First-principles data

bixbyite In2O3 in Ia-3, Ag on In's site, on the In site with 6 O neighbours at a mean 2.18 Å, net spin 0 μB at charge +2 and 1 μB at charge +1 by DD-r2SCAN (remark: a lower electronic state was found; such values missed their lab check) => vertical PL energy, conduction band electron captured by the defect at q = +2 1.68 eV
monoclinic gallium sesquioxide, tin on the gallium site complexed with an oxygen-site vacancy, on an Ga site with 6 O neighbours (mean 2.00 Å) and an O site with 4 Ga neighbours (mean 2.01 Å), total moment 1 μB at q = +2 and 0 μB at q = +1, metastable geometry at q = +2 and +1 by HSE06 (remark: one charge is never the lowest (negative U); the pair isn't bound at some charges; such energies were too low in their lab check) => vertical PL energy, conduction band electron captured by the defect at q = +2 0.56 eV, vertical optical transition energy for electron ionization at q = +1 3.02 eV